First-principles data

r²SCAN run on zinc-blende indium(III) phosphide [F4̄3m], iridium replacing indium (Ir(In)), total magnetization (μB): 2 for q = 0, 3 for q = -1 (remark: the spin is unsure; such values missed their lab check) finished: relaxation energy in charge state 0, from the equilibrium geometry of charge state -1 = 0.14 eV, electron–phonon coupling strength (Huang–Rhys factor) in charge state 0, from the geometry of charge state -1 = 9.0, effective mode energy in charge state 0, one-dimensional 0/-1 configuration coordinate = 13 meV, relaxation energy in charge state -1, from the equilibrium geometry of charge state 0 = 0.14 eV, electron–phonon coupling strength (Huang–Rhys factor) in charge state -1, from the geometry of charge state 0 = 9.1, effective mode energy in charge state -1, one-dimensional 0/-1 configuration coordinate = 14 meV
r²SCAN run on HfSiO4 [I41/amd], vacancy of Hf, net spin 0 μB at charge 0 and 1 μB at charge -1 (remark: one charge is never the lowest (negative U); from an extrapolated curve; such values missed their lab check) finished: relaxation energy in charge state 0, from the equilibrium geometry of charge state -1 = 1.20 eV
HISS run on diamond-cubic germanium [Fd3̄m], carbon-vacancy complex (C(Ge)–V(Ge)), total magnetization (μB): 2 for q = -2, 1 for q = -3 (remark: the spin is unsure; such values missed their lab check) finished: relaxation energy in charge state -2, from the equilibrium geometry of charge state -3 = 0.11 eV, electron–phonon coupling strength (Huang–Rhys factor) in charge state -2, from the geometry of charge state -3 = 8.9, effective mode energy in charge state -2, one-dimensional -2/-3 configuration coordinate = 13 meV, relaxation energy in charge state -3, from the equilibrium geometry of charge state -2 = 0.16 eV, electron–phonon coupling strength (Huang–Rhys factor) in charge state -3, from the geometry of charge state -2 = 12, effective mode energy in charge state -3, one-dimensional -2/-3 configuration coordinate = 13 meV
r²SCAN run on beta-trisilicon tetranitride [P6₃/m], phosphorus–hydrogen defect pair (P(Si)–Hᵢ), spin magnetic moments of 0 and 1 μB in charge states +2 and +1, respectively, metastable in charge state +1 (remark: one charge is never the lowest (negative U); the pair isn't bound at some charges; such values missed their lab check) finished: relaxation energy in charge state +2, from the equilibrium geometry of charge state +1 = 1.87 eV, electron–phonon coupling strength (Huang–Rhys factor) in charge state +2, from the geometry of charge state +1 = 30, effective mode energy in charge state +2, one-dimensional +2/+1 configuration coordinate = 57 meV, effective mode energy in charge state +1, one-dimensional +2/+1 configuration coordinate = 50 meV, PL FWHM (0 K, hole capture, initial charge +1) = 0.81 eV
HSE06 run on zinc-blende Si₀.₅Ge₀.₅, boron–vacancy defect pair (B(Ge)–V(Si)), ordered compound, not a random alloy, M_tot(q = +1) = 0 μB, M_tot(q = 0) = 1 μB (remark: such values missed their lab check) finished: relaxation energy in charge state +1, from the equilibrium geometry of charge state 0 = 0.13 eV, electron–phonon coupling strength (Huang–Rhys factor) in charge state +1, from the geometry of charge state 0 = 14, effective mode energy in charge state +1, one-dimensional +1/0 configuration coordinate = 9 meV, relaxation energy in charge state 0, from the equilibrium geometry of charge state +1 = 0.13 eV, electron–phonon coupling strength (Huang–Rhys factor) in charge state 0, from the geometry of charge state +1 = 14, effective mode energy in charge state 0, one-dimensional +1/0 configuration coordinate = 9 meV
HISS run on ferroelectric orthorhombic hafnium dioxide, interstitial hydrogen atom (Hᵢ), total magnetization (μB): 0 for q = +1, 1 for q = 0 (remark: one charge is never the lowest (negative U); such values missed their lab check) finished: relaxation energy in charge state +1, from the equilibrium geometry of charge state 0 = 1.72 eV, electron–phonon coupling strength (Huang–Rhys factor) in charge state +1, from the geometry of charge state 0 = 39, effective mode energy in charge state +1, one-dimensional +1/0 configuration coordinate = 40 meV, effective mode energy in charge state 0, one-dimensional +1/0 configuration coordinate = 40 meV, PL FWHM (0 K, hole capture, initial charge 0) = 0.71 eV
DD-r2SCAN run on alpha-gallium(III) nitride, arsenic–hydrogen defect pair (As(N)–Hᵢ), spin magnetic moments of 1 and 0 μB in charge states 0 and -1, respectively, metastable in charge state 0 (remark: one charge is never the lowest (negative U); such values missed their lab check) finished: relaxation energy in charge state 0, from the equilibrium geometry of charge state -1 = 0.55 eV, electron–phonon coupling strength (Huang–Rhys factor) in charge state 0, from the geometry of charge state -1 = 14, effective mode energy in charge state 0, one-dimensional 0/-1 configuration coordinate = 34 meV, relaxation energy in charge state -1, from the equilibrium geometry of charge state 0 = 0.94 eV, electron–phonon coupling strength (Huang–Rhys factor) in charge state -1, from the geometry of charge state 0 = 19, effective mode energy in charge state -1, one-dimensional 0/-1 configuration coordinate = 45 meV
HISS run on diamond cubic elemental silicon [Fd3̄m], interstitial rhenium atom (Reᵢ), total magnetization (μB): 0 for q = +1, 1 for q = 0 (remark: such values missed their lab check) finished: relaxation energy in charge state +1, from the equilibrium geometry of charge state 0 = 0.02 eV, electron–phonon coupling strength (Huang–Rhys factor) in charge state +1, from the geometry of charge state 0 = 0.69, effective mode energy in charge state +1, one-dimensional +1/0 configuration coordinate = 32 meV, relaxation energy in charge state 0, from the equilibrium geometry of charge state +1 = 0.02 eV, electron–phonon coupling strength (Huang–Rhys factor) in charge state 0, from the geometry of charge state +1 = 0.67, effective mode energy in charge state 0, one-dimensional +1/0 configuration coordinate = 32 meV
DD-r2SCAN run on α-quartz SiO2 [P3221], F on O's site, net spin 0 μB at charge +1 and 1 μB at charge 0 (remark: one charge is never the lowest (negative U); from an extrapolated curve; such values missed their lab check) finished: relaxation energy in charge state 0, from the equilibrium geometry of charge state +1 = 4.26 eV
HISS run on beta-Ga2O3 [C2/m], interstitial C, net spin 0 μB at charge +2 and 1 μB at charge +1 (remark: one charge is never the lowest (negative U); from an extrapolated curve; such values missed their lab check) finished: relaxation energy in charge state +1, from the equilibrium geometry of charge state +2 = 1.52 eV, electron–phonon coupling strength (Huang–Rhys factor) in charge state +1, from the geometry of charge state +2 = 32
DD-r2SCAN run on 4H-carborundum [P6₃mc], arsenic–vacancy defect pair (As(Si)–V(C)), hh configuration (C at an h site, Si at an h site), magnetic moment 1 μB in charge state +2 and 0 μB in charge state +1 (remark: such values missed their lab check) finished: relaxation energy in charge state +2, from the equilibrium geometry of charge state +1 = 0.45 eV, electron–phonon coupling strength (Huang–Rhys factor) in charge state +2, from the geometry of charge state +1 = 10, effective mode energy in charge state +2, one-dimensional +2/+1 configuration coordinate = 39 meV, relaxation energy in charge state +1, from the equilibrium geometry of charge state +2 = 0.45 eV, electron–phonon coupling strength (Huang–Rhys factor) in charge state +1, from the geometry of charge state +2 = 9.6, effective mode energy in charge state +1, one-dimensional +2/+1 configuration coordinate = 40 meV
DD-r2SCAN run on C [Fd-3m], Cu on C's site, net spin 3 μB at charge 0 and 2 μB at charge -1 (remark: such values missed their lab check) finished: relaxation energy in charge state 0, from the equilibrium geometry of charge state -1 = 0.20 eV, electron–phonon coupling strength (Huang–Rhys factor) in charge state 0, from the geometry of charge state -1 = 4.2, effective mode energy in charge state 0, one-dimensional 0/-1 configuration coordinate = 47 meV, relaxation energy in charge state -1, from the equilibrium geometry of charge state 0 = 0.18 eV, electron–phonon coupling strength (Huang–Rhys factor) in charge state -1, from the geometry of charge state 0 = 4.0, effective mode energy in charge state -1, one-dimensional 0/-1 configuration coordinate = 45 meV